1. monoclinic AlCdCuS3 (Cm, No. 8), (010)-oriented surface, 3.8 Å film: r2SCAN+D3(BJ)-ATM ionization energy 5.45 eV
2. orthorhombic SiAs2 (Pbam, No. 55), two-dimensional crystal, 3 layers: PBEsol+D3 ionization energy 5.10 eV
3. rhombohedral Bi2S2Se (R-3m, No. 166), two-dimensional crystal, 1 layer: r2SCAN+D3(BJ) ionization energy 6.62 eV
4. monoclinic Ge2Si3 (C2/c, No. 15), (100)-oriented surface, 8.7 Å film, hydrogen-capped: LDA ionization energy 5.08 eV
5. monoclinic Hf3S2Se3Te (Cm, No. 8), two-dimensional crystal, 2 layers: HSE06+D3 ionization energy 5.51 eV
6. hexagonal AlCaAsO (P63mc, No. 186), (11-20)-oriented surface, 3.9 Å film: sX-LDA ionization energy 5.23 eV
7. CdMn2Br6 (C2/m), sheet, 1 layer: TM ionization energy 6.18 eV
8. tetragonal Ga3In2P5 (I-4m2, No. 119), (100)-oriented surface, 5.9 Å film: PBEsol ionization energy 5.16 eV
9. Mg2SeI2, two-dimensional crystal: WC ionization energy 6.15 eV
10. monoclinic PbLi2GeS3Se (Cm, No. 8), (010)-oriented surface, 18.4 Å film: LDA ionization energy 5.26 eV
11. Ga2HgSe2, (010) slab, about 9 Å thick ({11-20} on the underlying hexagonal axes): sX-LDA ionization energy 5.17 eV
12. rhombohedral AgYOSe (R-3m, No. 166), (11-20)-oriented surface, 5.9 Å film: PBEsol (remark: doubtful: the cells may differ in a second way, such as a distortion that only some of them made, so their differences needn't come from the stated change) ionization energy 4.69 eV
13. trigonal Al2GaN2P (P3m1, No. 156), (11-20)-oriented surface, 5.0 Å film: PBEsol ionization energy 5.14 eV
14. Pb2CdS3 (Imm2), (100) surface, 8.4 Å film: HSE06 ionization energy 5.19 eV
15. monoclinic In3BiSb2Te9 (Cm, No. 8), two-dimensional crystal, 1 layer: BEEF-vdW (remark: doubtful) ionization energy 5.38 eV
16. scheelite-type LuVO4 (I41/a), (101) surface, 4.5 Å film: HSE12s ionization energy 8.37 eV
17. triclinic CsGeTaS5 (P-1, No. 2), (100)-oriented surface, 13.2 Å film: HSE06 ionization energy 5.87 eV
18. hexagonal MoTe2 (P63mc, No. 186), two-dimensional crystal, 3 layers: HISS (remark: doubtful) ionization energy 5.26 eV [observed: MoTe2 (P63/mmc): ionisation energy = 4.9 eV ((0001) face, photoemission)]
19. tetragonal GaIn4AsSb4 (I-4m2, No. 119), (100)-oriented surface, 9.0 Å film: vdW-DF-cx ionization energy 4.50 eV
20. monoclinic Pb3Se2Te (P2/m, No. 10), (110)-oriented surface, 3.8 Å film: r2SCAN ionization energy 4.37 eV
21. ThNCl (P4/nmm), (101) surface, 10.5 Å film: r2SCAN+D3(BJ)-ATM ionization energy 4.50 eV
22. cubic ThS2 (Fm-3m, No. 225), (111)-oriented surface, 11.4 Å film: PBEsol ionization energy 6.16 eV
23. CsInBiH (P3m1), (11-20) surface, 7.1 Å film: HSE06 ionization energy 3.82 eV
24. rhombohedral KFrCl2 (R-3m, No. 166), (11-20)-oriented surface, 9.3 Å film: r2SCAN ionization energy 5.83 eV
25. monoclinic Zn4HgSeTe4 (Cm, No. 8), (010)-oriented surface, 6.4 Å film: r2SCAN+rVV10 ionization energy 5.49 eV
26. tetragonal CoCaF4 (I41/a, No. 88), (001)-oriented surface, 10.9 Å film: HISS ionization energy 8.55 eV
27. Li2BaAs2 (I4/mmm), (100) surface, 13.5 Å film: WC ionization energy 2.81 eV
28. Ti2V2GaS8 (Imm2), (110) surface, 4.8 Å film: HISS ionization energy 6.46 eV
29. tetragonal LiRbCl2 (P4/nmm, No. 129), (100)-oriented surface, 4.7 Å film: PBEsol ionization energy 6.62 eV
30. Li2BaSiTe4 (I-42m), (100) surface, 15.0 Å film: LDA ionization energy 5.55 eV
31. monoclinic BiSb5SeTe8 (Cm, No. 8), two-dimensional crystal, 1 layer: HSE06+D3 (remark: doubtful) ionization energy 5.22 eV
32. Ga2Se3 (C2/m), sheet, 2 layers: HISS ionization energy 5.97 eV